Calculated properties

Ba2AuO2I (R-3m), (11-20) surface, 4.3 Å film
functional: sX-LDA
calculated lowest direct bandgap: 3.335 eV

IrNi5 (P-62m)
functional: PBEsol+DMFT
calculated VBM–CBM gap: 0.0 eV

YNbSn (P4/nmm)
functional: MACE-MPA-0 (machine-learned potential)
remark: doubtful: the cell is unstable against strain in DFT
compression modulus: 81 GPa

Nb4AlGeC2 (P-6m2)
functional: TPSS
density of electronic states g(E) within roughly 0.4 eV on either side of the Fermi level: 0.415 states/eV per atom